Calculated properties

Calculations on Zn4SiO6 [P21] with r²SCAN yield a static permittivity of 7.

Calculations on hexagonal CdSe with HSEsol yield a static permittivity of 9. Experiment gives it a static permittivity of 9.7 (low frequency).